DFT results

CHGNet 0.3.0 (machine-learned potential) predicts that GaInAsSb in P4/mmm (under 0.5 GPa) has an average volume per atom of 24.3 Å3/atom.